Relaxed structures from a DFT study of these cases:
- an O vacancy with added H near the interface of Al2O3 on GaN(0001)
- an O vacancy near the interface of Al2O3 on GaN(0001)

They can include metastable forms and reference structures, such as a clean host or a free molecule. Learned potentials proposed many of the starting structures, and made any amorphous part.

A periodic cell (Al52Ga75H5N75O78, charge +1), relaxed in r2SCAN:
285
Lattice="11.4785 0 0 -0.4415 11.47 0 -0.3313 -0.3754 23.6772" pbc="T T T"
N 3.442 0.909 0.002
N 5.626 3.276 0.005
N 8.71 2.484 0.124
N 2.513 4.023 0.102
N 0.813 10.12 0.126
N 6.538 0.164 0.235
N 0.327 1.701 0.228
N 4.815 6.258 0.195
N 6.964 8.535 0.201
N 3.895 9.361 0.174
N 10.874 4.767 0.256
N 1.695 7.058 0.268
N 10.073 7.834 0.333
N 9.177 10.881 0.275
Ga 5.184 1.502 0.693
Ga 2.16 2.206 0.726
Ga 8.297 0.719 0.845
Ga 10.442 2.977 0.848
Ga 7.362 3.796 0.759
Ga 4.315 4.477 0.774
Ga 1.204 5.252 0.841
Ga 6.621 6.729 0.849
Ga 3.507 7.568 0.823
Ga 5.664 9.815 0.832
Ga 2.581 10.648 0.786
Ga 10.962 11.354 0.848
Ga 9.475 6.034 0.871
Ga 0.36 8.36 0.875
Ga 8.692 9.08 0.898
N 5.191 1.459 2.68
N 2.111 2.213 2.695
N 7.398 3.742 2.734
N 4.302 4.501 2.735
N 2.552 10.637 2.738
N 8.288 0.698 2.777
N 10.492 2.969 2.777
N 1.221 5.274 2.772
N 9.603 6.035 2.815
N 6.529 6.798 2.798
N 3.439 7.571 2.761
N 0.363 8.344 2.802
N 8.725 9.105 2.825
N 5.642 9.867 2.772
N 10.952 11.388 2.776
Ga 6.506 0.194 3.375
Ga 3.438 0.953 3.362
Ga 0.358 1.706 3.394
Ga 8.72 2.479 3.41
Ga 5.63 3.228 3.361
Ga 2.545 3.987 3.381
Ga 10.935 4.759 3.412
Ga 7.837 5.514 3.423
Ga 4.754 6.283 3.384
Ga 1.677 7.055 3.415
Ga 10.062 7.827 3.418
Ga 6.957 8.592 3.425
Ga 3.872 9.363 3.39
Ga 0.803 10.127 3.423
Ga 9.175 10.895 3.417
N 6.514 0.197 5.326
N 3.424 0.953 5.321
N 0.347 1.708 5.344
N 5.637 3.239 5.317
N 2.537 3.998 5.337
N 4.751 6.304 5.333
N 3.863 9.368 5.338
N 8.733 2.479 5.356
N 10.939 4.762 5.362
N 7.843 5.53 5.359
N 1.662 7.055 5.358
N 10.061 7.827 5.363
N 6.963 8.608 5.365
N 0.784 10.123 5.363
N 9.18 10.898 5.362
Ga 4.309 4.515 5.942
Ga 11.387 -0.07 6.002
Ga 8.28 0.69 5.978
Ga 5.186 1.461 5.963
Ga 2.104 2.217 5.987
Ga 10.505 2.978 5.994
Ga 7.399 3.748 5.974
Ga 1.221 5.274 6
Ga 9.612 6.042 5.981
Ga 6.521 6.816 5.963
Ga 3.426 7.582 5.966
Ga 0.345 8.338 5.997
Ga 8.741 9.109 5.987
Ga 5.629 9.886 5.969
Ga 2.544 10.644 5.984
N 8.28 0.685 7.927
N 5.173 1.469 7.914
N 2.094 2.22 7.948
N 7.406 3.756 7.919
N 4.308 4.53 7.886
N 9.605 6.042 7.925
N 6.53 6.837 7.903
N 3.417 7.593 7.911
N 0.344 8.334 7.948
N 8.757 9.113 7.933
N 5.621 9.902 7.915
N 2.529 10.649 7.934
N -0.081 -0.074 7.954
N 10.513 2.974 7.954
N 1.213 5.278 7.97
Ga 8.731 2.467 8.539
Ga 5.628 3.256 8.51
Ga 2.566 4 8.546
Ga 7.837 5.553 8.545
Ga 4.759 6.323 8.491
Ga 6.969 8.638 8.514
Ga 3.856 9.378 8.545
Ga 6.505 0.214 8.566
Ga 3.417 0.95 8.579
Ga 0.343 1.69 8.621
Ga 10.901 4.774 8.584
Ga 1.669 7.075 8.578
Ga 10.06 7.811 8.58
Ga 0.783 10.106 8.608
Ga 9.187 10.903 8.576
N 5.625 3.279 10.446
N 4.766 6.347 10.412
N 6.977 8.692 10.442
N 6.476 0.262 10.526
N 3.393 0.955 10.546
N 8.735 2.472 10.474
N 2.595 3.998 10.513
N 7.806 5.563 10.499
N 10.061 7.787 10.527
N 3.842 9.388 10.485
N 9.207 10.924 10.519
N 0.34 1.666 10.623
N 10.871 4.779 10.561
N 1.682 7.052 10.56
N 0.791 10.057 10.57
Ga 7.402 3.755 11.015
Ga 1.217 5.242 11.007
Ga 5.142 1.54 11.119
Ga 10.468 2.963 11.115
Ga 4.37 4.594 11.07
Ga 6.502 6.89 11.051
Ga 3.469 7.601 11.093
Ga 8.762 9.142 11.061
Ga 5.619 9.927 11.075
Ga 8.276 0.694 11.181
Ga 2.101 2.241 11.168
Ga 0.328 8.277 11.228
Ga 2.531 10.629 11.188
Ga -0.083 -0.165 11.285
Ga 9.52 6.061 11.26
H 8.294 0.658 12.716
O 7.355 3.416 12.845
O 6.541 7.401 12.81
O 4.769 2.057 12.936
O 4.776 4.83 12.917
O 1.182 5.03 12.851
O 3.79 7.491 12.909
O 9.041 9.029 12.887
O 5.285 9.956 12.888
O 10.443 3.018 13.041
O 1.906 2.432 13.095
O 8.977 6.192 13.084
O 0.234 7.941 13.133
O -0.267 10.789 13.088
O 2.562 10.901 13.061
Al 8.102 7.733 13.624
Al 5.707 3.437 13.714
Al 0.576 3.545 13.744
Al 8.779 2.919 13.849
Al 5.256 8.339 13.803
Al 0.867 6.453 13.874
Al 3.954 6.063 13.954
Al 10.536 9.265 14.023
Al 4.136 10.8 13.978
Al 3.363 2.16 14.076
Al 1.122 11.232 14.281
O 8.692 1.368 14.743
O -0.345 5.559 14.754
O 6.905 8.65 14.816
O 4.129 3.549 14.93
Al 9.335 5.815 14.854
O 2.369 6.214 14.858
O 5.539 0.465 14.95
O 5.069 6.843 15.034
O 9.529 7.72 15.039
O 4.177 9.359 14.999
O 3.1 0.735 15.14
O 9.043 4.062 15.117
O 0.437 0.895 15.158
O 6.7 2.976 15.17
O 0.734 9.743 15.219
O 9.435 10.283 15.184
Al 10.164 0.525 15.361
O 0.819 3.442 15.5
Al 7.038 1.172 15.557
O 7.508 5.95 15.628
Al 7.933 9.663 15.882
Al 6.468 7.332 16.106
Al 7.506 4.22 16.23
Al -0.178 4.771 16.382
Al 4.509 0.81 16.487
O 7.254 11.119 16.522
Al 2.339 6.408 16.632
Al 0.551 1.996 16.673
Al 4.322 3.889 16.651
Al 3.975 9.096 16.691
O 9.749 5.796 16.816
O 10.324 1.321 16.911
Al 9.53 7.616 16.917
O 2.432 8.174 16.874
Al 0.962 9.286 16.886
O 7.894 8.308 17.033
O 6.14 1.431 17.17
O 3.789 2.318 17.246
O 5.913 4.456 17.237
O 0.696 6.129 17.195
O 5.248 8.005 17.338
O 10.772 8.87 17.329
O 3.267 5.124 17.402
O 3.951 10.728 17.442
O -0.214 3.478 17.661
O 8.532 3.775 17.695
Al 7.152 0.371 18.063
O 1.501 1.407 18.131
Al 9.611 2.441 18.06
Al 9.091 5.38 18.518
O 1.573 9.929 18.484
O 8.492 1.176 18.78
Al 0.092 6.63 18.849
O 9.642 7.188 18.75
Al 3.21 2.297 18.909
Al 5.864 4.597 19.009
Al 5.064 7.671 19.073
Al 10.263 9.21 19.072
O 5.904 10.799 19.241
Al 1.51 0.002 19.256
O 1.934 6.63 19.337
O -0.627 10.947 19.348
O 2.084 3.66 19.399
Al 3.049 5.23 19.395
O 4.73 5.979 19.392
O 3.744 8.828 19.435
O 8.686 10.074 19.356
Al 4.084 10.664 19.364
Al 0.253 3.481 19.478
O 10.752 5.092 19.455
O 7.512 5.172 19.461
O 3.382 0.622 19.619
O 10.546 2.159 19.612
O 4.742 3.324 19.616
Al 1.944 8.433 19.63
Al 9.85 0.449 19.696
O 0.14 8.217 19.726
O 6.492 8.093 19.918
Al 7.104 9.68 19.883
H 10.775 5.963 20.752
O 1.561 -0.196 21.202
Al 7.638 5.143 21.235
O 6.679 2.016 21.315
O 3.125 5.102 21.324
O 3.958 10.622 21.331
O 9.295 0.58 21.433
O 0.495 3.616 21.388
O 1.949 8.715 21.442
Al 5.242 2.954 21.541
O 3.436 2.309 21.596
O 8.896 3.823 21.58
O 5.902 4.727 21.58
Al 3.189 0.489 21.701
O 10.788 6.147 21.731
O 4.815 7.63 21.739
O 10.166 9.215 21.699
O 7.278 9.709 21.653
N 8.017 6.769 21.819
Al 8.286 2.077 21.899
Al 2.236 3.652 21.884
Al 6.675 7.994 21.905
Al 0.505 9.715 21.919
Al 4.562 5.875 22.005
Al 3.634 8.989 21.985
Al 10.537 4.376 22.104
Al 8.815 10.41 22.129
Al 9.62 7.454 22.166
H 6.235 -0.243 22.89
H -0.04 1.304 22.884
H 1.338 6.698 22.925

A periodic cell (Al52Ga75H5N75O78, charge +1), relaxed in r2SCAN:
285
Lattice="11.4785 0 0 -0.4415 11.47 0 -0.3313 -0.3754 23.6772" pbc="T T T"
N 0.794 10.093 0.048
N 8.71 2.509 0.117
N 2.51 4.02 0.073
N 10.892 4.81 0.118
N 6.538 0.17 0.229
N 0.323 1.703 0.186
N 4.794 6.262 0.191
N 1.692 7.065 0.249
N 6.977 8.515 0.171
N 3.907 9.364 0.179
N 10.031 7.816 0.319
N 9.147 10.905 0.286
Ga 5.163 1.492 0.677
Ga 2.151 2.204 0.701
Ga 7.341 3.779 0.747
Ga 2.55 10.635 0.748
Ga 10.465 3.021 0.777
Ga 4.299 4.474 0.762
Ga 1.199 5.255 0.798
Ga 3.494 7.575 0.824
Ga 0.352 8.359 0.85
Ga 5.666 9.82 0.832
Ga 10.964 11.347 0.802
Ga 8.288 0.747 0.856
Ga 9.515 6.009 0.866
Ga 6.598 6.718 0.851
Ga 8.687 9.098 0.9
N 5.184 1.451 2.66
N 2.107 2.208 2.666
N 10.496 2.98 2.72
N 7.39 3.742 2.71
N 4.298 4.495 2.717
N 1.215 5.269 2.735
N 2.541 10.627 2.706
N 10.951 11.381 2.738
N 8.283 0.704 2.776
N 9.602 6.021 2.793
N 6.527 6.793 2.783
N 3.434 7.566 2.754
N 0.351 8.336 2.774
N 8.72 9.1 2.815
N 5.648 9.859 2.761
Ga 3.428 0.942 3.342
Ga 6.503 0.192 3.371
Ga 0.351 1.702 3.361
Ga 8.729 2.486 3.389
Ga 5.623 3.219 3.35
Ga 2.537 3.981 3.361
Ga 10.941 4.75 3.404
Ga 7.835 5.507 3.415
Ga 4.748 6.275 3.378
Ga 1.669 7.047 3.398
Ga 10.057 7.819 3.41
Ga 6.956 8.585 3.428
Ga 3.866 9.361 3.377
Ga 0.795 10.121 3.405
Ga 9.177 10.895 3.405
N 6.513 0.184 5.314
N 3.42 0.938 5.296
N 0.342 1.695 5.313
N 8.736 2.472 5.332
N 5.637 3.226 5.299
N 2.533 3.986 5.314
N 10.939 4.75 5.346
N 7.844 5.518 5.344
N 4.752 6.291 5.32
N 1.659 7.043 5.339
N 10.058 7.811 5.349
N 3.863 9.358 5.321
N 0.78 10.108 5.342
N 9.18 10.885 5.345
N 6.963 8.593 5.359
Ga 4.307 4.5 5.932
Ga 11.387 -0.082 5.992
Ga 8.283 0.681 5.967
Ga 5.18 1.446 5.951
Ga 2.099 2.201 5.971
Ga 10.507 2.963 5.986
Ga 7.4 3.734 5.967
Ga 1.222 5.262 5.992
Ga 9.611 6.027 5.98
Ga 6.522 6.801 5.964
Ga 3.425 7.57 5.956
Ga 0.343 8.324 5.991
Ga 8.742 9.097 5.985
Ga 5.628 9.874 5.966
Ga 2.54 10.631 5.973
N -0.08 -0.098 7.943
N 8.287 0.667 7.913
N 5.17 1.448 7.891
N 2.092 2.197 7.926
N 10.515 2.951 7.939
N 7.408 3.736 7.907
N 4.308 4.51 7.868
N 9.604 6.021 7.921
N 6.535 6.815 7.899
N 3.421 7.574 7.898
N 0.343 8.312 7.938
N 8.761 9.092 7.927
N 5.627 9.882 7.907
N 2.527 10.627 7.916
N 1.213 5.259 7.956
Ga 8.734 2.449 8.538
Ga 5.627 3.23 8.503
Ga 2.567 3.975 8.535
Ga 4.761 6.3 8.487
Ga 6.973 8.618 8.517
Ga 3.858 9.363 8.537
Ga 6.507 0.203 8.556
Ga 3.417 0.928 8.575
Ga 0.345 1.665 8.621
Ga 10.901 4.747 8.577
Ga 7.837 5.528 8.556
Ga 1.673 7.056 8.572
Ga 10.062 7.789 8.585
Ga 0.785 10.083 8.608
Ga 9.19 10.881 8.579
N 5.623 3.248 10.425
N 4.774 6.32 10.405
N 6.984 8.664 10.446
N 6.484 0.249 10.501
N 3.392 0.92 10.525
N 8.738 2.45 10.47
N 2.597 3.969 10.491
N 10.874 4.743 10.549
N 7.809 5.532 10.513
N 10.065 7.754 10.534
N 3.849 9.374 10.474
N 9.211 10.888 10.523
N 0.34 1.63 10.611
N 1.693 7.029 10.552
N 0.795 10.019 10.57
Ga 7.388 3.717 11.029
Ga 1.225 5.214 10.986
Ga 10.474 2.925 11.124
Ga 4.371 4.556 11.054
Ga 6.504 6.866 11.062
Ga 3.484 7.587 11.077
Ga 8.768 9.11 11.084
Ga 5.629 9.921 11.053
Ga 8.276 0.671 11.172
Ga 5.136 1.515 11.157
Ga 2.116 2.207 11.18
Ga 0.336 8.237 11.241
Ga 2.532 10.609 11.194
Ga 9.532 6.02 11.258
Ga -0.516 11.27 11.291
H 8.315 0.631 12.707
O 7.31 3.349 12.846
O 1.132 5.024 12.818
O 6.572 7.381 12.827
O 4.761 1.921 12.935
O 4.781 4.779 12.895
O 3.873 7.508 12.879
O 9.066 8.967 12.915
O 5.332 9.997 12.868
O 1.818 2.436 13.018
O 10.401 2.993 13.06
O 9.03 6.14 13.113
O 0.227 7.854 13.148
O -0.257 10.706 13.089
O 2.549 10.83 13.078
Al 8.131 7.673 13.643
Al 5.599 3.296 13.705
Al 8.73 2.88 13.844
Al 0.515 3.587 13.762
Al 5.286 8.385 13.791
Al 4.032 6.064 13.897
Al 0.858 6.38 13.906
Al 4.16 10.897 13.921
Al 10.563 9.193 14.056
Al 1.131 11.125 14.288
Al 2.846 2.375 14.473
O 8.665 1.327 14.751
O -0.275 5.231 14.787
O 2.434 6.199 14.752
O 6.96 8.623 14.841
O 4.097 3.585 14.943
Al 9.357 5.735 14.875
O 5.537 0.457 14.999
O 4.237 9.42 14.957
O 8.968 4.021 15.122
O 5.078 6.853 15.053
O 9.659 7.626 15.082
O 3.049 0.736 15.202
O 0.434 0.779 15.168
O 6.644 2.955 15.179
O 0.713 9.619 15.224
O 9.443 10.241 15.216
O 1.362 3.147 15.339
Al 10.16 0.495 15.352
Al 7.025 1.167 15.568
O 7.539 5.948 15.641
Al 7.953 9.643 15.928
Al 6.498 7.32 16.105
Al 7.456 4.209 16.204
Al 4.498 0.841 16.475
Al 2.429 6.505 16.495
Al 0.637 1.977 16.617
Al -0.112 5.051 16.577
Al 4.068 9.17 16.645
O 7.241 11.089 16.555
Al 4.283 3.956 16.652
O 10.348 1.426 16.836
O 9.764 5.813 16.896
O 0.754 6.498 16.892
O 2.588 8.226 16.855
Al 0.976 9.104 16.88
Al 9.622 7.609 16.981
O 7.974 8.272 17.067
O 6.14 1.455 17.187
O 5.878 4.509 17.238
O 3.797 2.369 17.252
O 5.325 8.065 17.333
O 3.211 5.206 17.404
O 10.763 8.896 17.428
O 0.005 3.562 17.5
O 3.97 10.761 17.456
O 8.508 3.788 17.689
Al 9.549 2.43 18
Al 7.124 0.374 18.062
O 1.517 1.422 18.133
O 1.539 9.868 18.474
Al 9.097 5.331 18.553
O 8.483 1.174 18.749
Al 3.245 2.315 18.924
Al 5.817 4.623 19.007
O 9.661 7.166 18.966
Al 5.058 7.694 19.042
Al 10.275 9.345 19.09
Al 1.526 -0.01 19.212
O 5.888 10.825 19.258
O -0.642 11.052 19.297
Al 0.294 3.471 19.378
O 2.12 3.686 19.371
Al 2.926 5.324 19.375
O 4.659 6.012 19.382
O 3.729 8.816 19.429
O 8.68 10.116 19.411
Al 4.074 10.661 19.353
O 10.535 2.21 19.499
O 10.668 4.943 19.456
O 7.475 5.194 19.476
O 1.665 6.638 19.463
O 3.383 0.617 19.604
O 4.79 3.303 19.642
Al 1.919 8.448 19.643
Al 9.844 0.515 19.695
Al -0.213 6.661 19.797
O 6.475 8.13 19.92
Al 7.085 9.726 19.891
O 0.078 8.498 20.05
H 8.134 7.078 20.575
O 1.568 -0.264 21.142
Al 7.598 5.083 21.246
O 6.716 2.094 21.305
O 0.518 3.634 21.32
O 3.093 5.133 21.308
O 3.964 10.625 21.322
O 9.299 0.64 21.428
Al 5.232 2.955 21.527
O 2.012 8.659 21.463
O 3.42 2.302 21.563
O 8.902 3.887 21.572
O 5.88 4.773 21.6
O 10.846 6.33 21.56
N 8.046 6.872 21.581
Al 3.164 0.47 21.676
O 4.82 7.642 21.745
O 7.214 9.766 21.663
O 10.043 9.267 21.778
Al 0.468 9.61 21.781
Al 8.31 2.132 21.908
Al 2.231 3.655 21.857
Al 10.588 4.546 21.906
Al 6.607 8.073 21.924
Al 4.518 5.894 22.008
Al 3.645 9.004 21.998
Al 8.758 10.472 22.145
Al 9.684 7.517 22.179
H -0.028 1.306 22.842
H 6.239 -0.24 22.885
H 1.35 6.723 22.906
N 3.094 0.525 23.65
N 5.279 2.896 23.657

A periodic cell (Al52Ga75H5N75O78, net moment 1 μB), relaxed in r2SCAN:
285
Lattice="11.4785 0 0 -0.4415 11.47 0 -0.3313 -0.3754 23.6772" pbc="T T T"
N 0.801 10.131 0.042
N 8.672 2.559 0.128
N 2.496 4.023 0.07
N 10.908 4.834 0.142
N 6.533 0.163 0.24
N 0.298 1.726 0.199
N 4.76 6.261 0.184
N 6.961 8.493 0.198
N 3.906 9.373 0.193
N 1.693 7.083 0.264
N 10.098 7.909 0.304
N 9.133 10.93 0.295
Ga 5.149 1.484 0.667
Ga 2.137 2.212 0.698
Ga 7.253 3.897 0.724
Ga 4.292 4.469 0.746
Ga 10.434 3.056 0.788
Ga 1.204 5.267 0.805
Ga 3.501 7.575 0.826
Ga 5.678 9.801 0.843
Ga 2.552 10.647 0.75
Ga 10.953 11.364 0.803
Ga 8.274 0.788 0.858
Ga 9.548 6.094 0.895
Ga 6.639 6.584 0.859
Ga 0.376 8.402 0.854
Ga 8.682 9.1 0.9
N 5.186 1.456 2.661
N 2.109 2.213 2.671
N 10.498 2.992 2.735
N 7.398 3.744 2.729
N 4.306 4.495 2.714
N 1.231 5.276 2.747
N 2.548 10.636 2.713
N 10.954 11.39 2.744
N 8.286 0.712 2.782
N 9.642 6.042 2.838
N 6.537 6.789 2.801
N 3.445 7.57 2.764
N 0.37 8.352 2.787
N 8.729 9.106 2.822
N 5.653 9.863 2.776
Ga 3.434 0.951 3.341
Ga 5.638 3.225 3.348
Ga 6.506 0.197 3.369
Ga 0.351 1.713 3.36
Ga 8.726 2.498 3.39
Ga 2.549 3.986 3.361
Ga 10.958 4.76 3.417
Ga 7.857 5.509 3.414
Ga 4.762 6.275 3.374
Ga 1.68 7.056 3.402
Ga 10.075 7.837 3.424
Ga 6.963 8.578 3.42
Ga 3.873 9.366 3.379
Ga 0.803 10.134 3.41
Ga 9.177 10.902 3.401
N 6.519 0.189 5.32
N 3.426 0.944 5.302
N 0.349 1.7 5.319
N 8.745 2.475 5.345
N 5.643 3.229 5.307
N 2.542 3.989 5.321
N 4.759 6.293 5.327
N 3.869 9.362 5.329
N 9.185 10.891 5.35
N 10.952 4.752 5.366
N 7.857 5.522 5.356
N 1.667 7.048 5.35
N 10.069 7.824 5.368
N 6.971 8.597 5.364
N 0.787 10.117 5.352
Ga 4.315 4.503 5.934
Ga 11.391 -0.076 5.993
Ga 8.289 0.687 5.968
Ga 5.187 1.452 5.952
Ga 2.105 2.206 5.972
Ga 10.513 2.966 5.99
Ga 7.408 3.74 5.966
Ga 1.232 5.266 5.997
Ga 9.622 6.034 5.981
Ga 6.531 6.803 5.961
Ga 3.435 7.573 5.957
Ga 0.353 8.332 5.997
Ga 8.747 9.104 5.987
Ga 5.637 9.877 5.963
Ga 2.548 10.637 5.975
N -0.075 -0.095 7.948
N 8.293 0.67 7.92
N 5.176 1.451 7.898
N 2.097 2.2 7.933
N 10.521 2.953 7.949
N 7.414 3.739 7.915
N 4.315 4.513 7.876
N 9.612 6.025 7.929
N 6.541 6.819 7.905
N 3.428 7.577 7.905
N 0.352 8.316 7.948
N 8.765 9.096 7.936
N 5.633 9.886 7.911
N 2.534 10.63 7.922
N 1.222 5.263 7.967
Ga 8.739 2.452 8.542
Ga 5.633 3.233 8.506
Ga 2.574 3.978 8.539
Ga 4.769 6.303 8.489
Ga 6.978 8.621 8.52
Ga 3.865 9.366 8.538
Ga 6.512 0.205 8.559
Ga 3.424 0.931 8.576
Ga 0.35 1.668 8.623
Ga 10.908 4.75 8.581
Ga 7.844 5.532 8.557
Ga 1.681 7.059 8.577
Ga 10.069 7.793 8.587
Ga 0.791 10.087 8.611
Ga 9.195 10.884 8.582
N 5.627 3.249 10.433
N 4.78 6.321 10.412
N 6.488 0.252 10.508
N 3.398 0.919 10.528
N 8.743 2.453 10.477
N 2.603 3.971 10.497
N 7.814 5.534 10.52
N 10.07 7.756 10.539
N 6.987 8.668 10.452
N 3.856 9.376 10.477
N 9.216 10.89 10.529
N 0.344 1.631 10.615
N 10.879 4.744 10.556
N 1.7 7.03 10.559
N 0.8 10.019 10.574
Ga 7.392 3.719 11.035
Ga 1.23 5.214 10.992
Ga 10.48 2.926 11.13
Ga 4.377 4.558 11.061
Ga 6.51 6.87 11.067
Ga 3.491 7.59 11.081
Ga 8.773 9.112 11.087
Ga 5.632 9.925 11.062
Ga 8.281 0.673 11.177
Ga 5.139 1.516 11.162
Ga 2.121 2.207 11.178
Ga 0.341 8.237 11.245
Ga 2.537 10.607 11.196
Ga 9.537 6.022 11.264
Ga -0.511 11.27 11.295
H 8.318 0.629 12.712
O 1.134 5.017 12.823
O 6.576 7.385 12.833
O 4.755 1.924 12.943
O 7.312 3.344 12.852
O 4.79 4.782 12.904
O 3.883 7.517 12.884
O 9.07 8.967 12.917
O 5.329 10.009 12.877
O 1.826 2.427 13.014
O 10.407 2.989 13.068
O 9.035 6.14 13.121
O -0.253 10.701 13.092
O 2.55 10.818 13.076
O 0.23 7.845 13.15
Al 8.136 7.675 13.649
Al 5.603 3.294 13.717
Al 0.527 3.578 13.769
Al 5.292 8.398 13.801
Al 8.732 2.881 13.853
Al 4.045 6.073 13.9
Al 0.861 6.374 13.913
Al 4.151 10.908 13.94
Al 10.568 9.188 14.062
Al 1.135 11.112 14.293
Al 2.866 2.357 14.46
O 2.444 6.197 14.746
O 8.671 1.326 14.754
O -0.267 5.224 14.797
O 6.965 8.628 14.843
O 4.109 3.571 14.945
Al 9.36 5.737 14.886
O 5.551 0.463 15.007
O 4.248 9.427 14.971
O 8.965 4.026 15.124
O 5.081 6.864 15.063
O 9.661 7.634 15.081
O 3.073 0.711 15.186
O 0.446 0.767 15.179
O 6.653 2.951 15.188
O 0.718 9.602 15.221
O 9.448 10.246 15.213
O 1.386 3.127 15.33
Al 10.169 0.499 15.357
Al 7.036 1.166 15.585
O 7.536 5.951 15.646
Al 7.962 9.646 15.928
Al 6.505 7.327 16.117
Al 7.452 4.212 16.214
Al 4.512 0.836 16.49
Al 2.439 6.511 16.488
Al 0.647 1.985 16.62
Al -0.11 5.077 16.593
O 7.252 11.089 16.558
Al 4.274 3.945 16.657
Al 4.086 9.168 16.662
O 10.351 1.451 16.826
O 9.763 5.83 16.887
O 0.751 6.545 16.856
O 2.608 8.225 16.851
Al 0.98 9.079 16.879
Al 9.63 7.625 16.989
O 7.978 8.276 17.064
O 6.151 1.442 17.206
O 5.869 4.502 17.24
O 3.794 2.355 17.251
O 3.194 5.196 17.388
O 5.344 8.068 17.354
O 10.763 8.921 17.423
O 0.031 3.578 17.487
O 3.987 10.759 17.464
O 8.514 3.804 17.69
Al 9.543 2.438 18.001
Al 7.134 0.352 18.078
O 1.521 1.41 18.123
O 1.544 9.856 18.468
Al 9.089 5.365 18.55
O 8.487 1.179 18.744
Al 3.243 2.311 18.934
Al 5.798 4.625 19.014
O 9.676 7.197 18.951
Al 5.077 7.688 19.07
Al 10.273 9.344 19.096
Al 1.53 -0.018 19.204
O 5.907 10.778 19.263
O -0.643 11.056 19.296
Al 0.283 3.494 19.38
O 2.107 3.687 19.357
O 10.671 4.969 19.408
O 7.462 5.235 19.439
Al 2.915 5.321 19.376
O 4.639 6.011 19.36
O 1.661 6.642 19.447
O 3.741 8.813 19.427
O 8.675 10.123 19.38
Al 4.086 10.655 19.368
O 10.54 2.219 19.488
O 3.39 0.604 19.59
O 4.77 3.296 19.625
Al 1.927 8.449 19.649
Al 9.844 0.522 19.699
Al -0.217 6.672 19.792
Al 7.11 9.671 19.892
O 6.514 8.066 19.955
O 0.086 8.504 20.053
O 1.567 -0.263 21.128
Al 7.583 5.086 21.186
O 6.707 2.103 21.28
O 0.495 3.667 21.31
O 3.077 5.133 21.295
O 3.961 10.626 21.327
O 9.282 0.653 21.427
O 3.375 2.298 21.525
Al 5.212 2.946 21.538
O 8.896 3.897 21.549
O 5.853 4.766 21.541
O 10.818 6.335 21.54
O 2.015 8.665 21.467
Al 3.152 0.471 21.679
O 4.804 7.64 21.736
O 10.031 9.295 21.743
O 7.231 9.736 21.662
Al 0.468 9.622 21.782
Al 8.287 2.154 21.924
Al 2.209 3.661 21.857
Al 10.568 4.561 21.945
N 7.987 6.753 21.873
Al 6.601 8.047 21.934
Al 4.503 5.889 22.014
Al 3.645 9.007 22.017
Al 9.679 7.545 22.153
Al 8.746 10.49 22.158
H 6.234 -0.249 22.896
H -0.056 1.33 22.855
H 7.965 6.447 22.868
H 1.353 6.739 22.921
N 3.075 0.527 23.646
N 5.213 2.852 23.615
